Simulation summary

1. HfPdCoSi2 (space group I-4m2): WC density of states within about 0.2 eV of the Fermi level 0.609 states/eV per atom
2. Ta3W2Ti (space group P3m1): MS0 density of states within about 0.2 eV of the Fermi level 1.045 states/eV per atom
3. TaTi2Mo5 (space group I4/mmm): HISS density of states within about 0.2 eV of the Fermi level 0.771 states/eV per atom
4. Cs2MnI5Br (space group I4mm): PBEsol density of states within about 0.2 eV of the Fermi level 0.199 states/eV per atom, spin polarisation near the Fermi level 29.64 %, shear modulus (Hill average) 5.77 GPa, Young's modulus (Hill average) 14.80 GPa, elastic constant C11 20.84 GPa, elastic constant C12 3.57 GPa
5. CuSn4 (space group Ccce), +2% strain applied along the [010] axis: PBEsol density of states within about 0.2 eV of the Fermi level 0.438 states/eV per atom, uniaxial stress, positive in tension 2.005 GPa
6. WMoPt2 (space group P4/mmm): PBEsol density of states within about 0.2 eV of the Fermi level 0.847 states/eV per atom, mean Fermi velocity 4.162 10⁵ m/s, shear modulus (Hill average) 161.0 GPa, Young's modulus (Hill average) 412.1 GPa, elastic constant C11 622.1 GPa, elastic constant C12 95.82 GPa
7. VRh7 (space group Fm-3m): PBEsol+SOC density of states within about 0.2 eV of the Fermi level 0.981 states/eV per atom
8. NiCo2Sn2 (space group P-6m2): r2SCAN (remark: not the ground state) density of states within about 0.2 eV of the Fermi level 0.577 states/eV per atom, spin polarisation near the Fermi level -39.23 %, largest spin moment on one atom 1.516 μB
9. ZrV2S4Se2 (space group P-3m1): vdW-DF2 density of states within about 0.2 eV of the Fermi level 0.496 states/eV per atom, spin polarisation near the Fermi level 89.40 %, largest spin moment on one atom 1.209 μB
10. W3Te (space group Pm-3n), cell parameters taken from Nb3Te: PBEsol density of states within about 0.2 eV of the Fermi level 0.684 states/eV per atom
11. Ag2TlBSe4 (space group I-4): AM05 density of states within about 0.2 eV of the Fermi level 0.061 states/eV per atom
12. TaRh2Al3 (space group P4/mmm): r2SCAN density of states within about 0.2 eV of the Fermi level 0.330 states/eV per atom